Simulation summary

According to harmonic transition-state theory on rev-vdW-DF2, CFCCHC(CF2)O* dissociating to CF2CCHCCF* + O* on Al/Cu-terminated θ-CuAl2(101) (remark: this method missed its lab check on barriers; the surface itself rearranges) has a decadic logarithm of the forward rate coefficient in s⁻¹ at 200 °C of 7.6, a decadic logarithm of the forward rate coefficient in s⁻¹ at 300 °C of 8.7 and a decadic logarithm of the forward rate coefficient in s⁻¹ at 400 °C of 9.4. At the r2SCAN meta-GGA level, a complex of a Ge dopant on a Zr site and a Nb dopant on a Zr site in monoclinic ZrO2 in P21/c, No. 14 (lowest formation energy configuration for each q) (remark: not checked against measurements) shows a lowest principal value of the elastic dipole tensor for q = +1, E_F = E_VBM (positive = expansive) of -20.4 eV, an elastic dipole P_mid (intermediate eigenvalue, positive for outward expansion of the crystal), charge +1, E_F = VBM of -11.5 eV and a largest principal value of the elastic dipole tensor in charge state +1 with the Fermi level at the VBM (positive for lattice expansion) of -1.8 eV. At the RPBE level, one Pd adatom at the A step of Ag(111), the step with a square microfacet (remark: the same calculation in r2SCAN+rVV10 missed its lab check on barriers) shows an upper-terrace surface diffusion activation energy, hop mechanism of 0.052 eV, a barrier to adatom hopping along the ascending step edge, on the lower terrace side of 0.385 eV, an energy barrier for an adatom at the upper step edge to hop down to the lower terrace of 0.597 eV, a saddle-point energy for hopping down the step relative to the terrace-diffusion saddle point of 0.505 eV, an E_ex for descent of the step (from the upper edge) of 0.172 eV and an Ehrlich-Schwoebel (ES) barrier, exchange mechanism, as descent saddle minus terrace saddle of 0.080 eV. According to rev-vdW-DF2//r²SCAN+rVV10, the reaction B2H6(g) → BH3* + BH3(g) (dissociative adsorption; one BH3 stays on the Ga atom) at the two atoms of one dimer (bare Ge and bare Ga) on otherwise hydrogen-terminated Ge(001) 2x1 surface (surface supercell of 2.56 nm²) (remark: r2SCAN+rVV10 missed its lab check on barriers; the products lie above the transition state; the saddle covers only part of the step) has an E_a from the adsorbed state of 0.50 eV, a ΔE‡ measured from the infinitely separated reactants of 0.19 eV and an energetic span of the reaction path, desorption included (largest rise from any state to a later one) of 1.04 eV. At the PBEsol ΔSCF on r²SCAN geometries level, a complex of a Ca dopant on a Ga site and F in an interstitial position in hexagonal GaN (charge -2, atom: F with 5 Ga at 1.99 to 2.59 Å, 1 Ca at 2.08 Å and 6 N at 2.33 to 2.56 Å, part of the defect) (remark: such values missed their lab check, which had only other elements) shows a F 1s BE shift referenced to the fluorine-on-nitrogen defect with charge +2 of -3.92 eV. At the r²SCAN ΔSCF on r²SCAN+rVV10 geometries level, an F atom (bonded to 2 Hf of the surface) of reacted hexafluorobutadiene (split into C4F5 (on O) and F (on Hf)) on aminated (001) surface of monoclinic HfO2 with 3.8 bridging NH2 and 3.8 bridging OH groups per nm² (adsorption density 0.95 nm⁻²) (remark: its lab check passed, but had no case like this; the surface is metastable, as it has a lower form; other products may be lower) shows a F 1s BE (vs. E_vac of the adsorbate-free surface, one-point calibration to experiment) of 689.48 eV. At the PBEsol ΔSCF on r²SCAN+rVV10 geometries level, an N atom (in NH4, which has no bond to the surface; bonded to 4 H; donating 5 H bonds to O) of reacted NH3 (turned into NH4 (with H from the slab, with no bond to the surface)) on hydroxylated (0001) surface of α-Al2O3 with OH coverages of 5.1 nm⁻² (terminal) and 5.1 nm⁻² (bridging) (adsorption density 0.73 nm⁻²) (remark: other products may be lower) shows a N 1s BE (vs. E_vac of the adsorbate-free surface, one-point calibration to experiment) of 406.76 eV. According to HSE06 on r²SCAN geometries, a Zn atom (bonded to 4 O at 1.87 to 2.16 Å) in amorphous oxide of Ga and Zn in the atomic ratio 1:2 (sample 4, generated by quenching, no defect introduced) (remark: such values missed their lab check; a learned potential made the glass) has an electric quadrupole interaction constant C_Q(⁶⁷Zn) of 29.3 MHz. According to HSE06 ΔSCF on r²SCAN+rVV10 geometries, a Cl atom (bonded to B; one of 2 alike) of intact adsorbed BCl3 on β-Si3N4 (0001) facet functionalized with OH at 6.0/nm² and NH at 6.0/nm² (adsorption density 0.67 nm⁻²) (remark: its lab check passed, but had no case like this; the surface is metastable, as it has a lower form; a bond of the surface opens) has a Cl 2p3/2 BE (vs. E_vac of the adsorbate-free surface, one-point calibration to experiment) of 204.12 eV. According to PBEsol on HSE06 geometries, a Ni dopant on a Si site in β-SiC (3C polytype, charge 0, spin 1, about Cs symmetry, nucleus: C with 3 Si at 1.86 to 1.89 Å and 1 Ni at 1.95 Å, 1.95 Å from the atom with the most spin) has a ¹³C isotropic hyperfine parameter a_iso of 11.8 MHz, a b(¹³C) (where A∥ = a + 2b) of 7.16 MHz and an integrated spin magnetization in the atom's Voronoi volume of 0.170 electrons. According to HISS, zinc substituting for aluminum near the interface of amorphous Al2O3 on amorphous InGaZn4O7 (0.9 Å into the amorphous Al2O3 from interface 2, at a site bonded to 5 O, Fermi level at the VBM of amorphous InGaZn4O7, against hcp Zn and fcc Al) (remark: one site in one model; a hybrid's energy for a metal is a doubtful reference; not checked against measurements) has an E_f (q = 0) of 5.82 eV. According to harmonic transition-state theory on RPBE//rev-vdW-DF2, the reaction Mo(CH2CHCH2)Cp(CO)2* → Mo(cyclo[CCHCHCHCH])(CH2CHCH2)(CO)2* + H* on Mo(110) precovered with 9.1 CO per nm² (1.75 nm² cell) (remark: the barrier may be far too high, as the path may not begin at the reactant's lowest pose; may be too fast, as any rise to the separated fragments isn't counted; the reactant is unbound in this method, so this means little) has a decadic logarithm of the forward rate coefficient in s⁻¹ at 200 °C of -13.1, a decadic logarithm of the forward rate coefficient in s⁻¹ at 300 °C of -8.3 and a decadic logarithm of the forward rate coefficient in s⁻¹ at 400 °C of -5.0.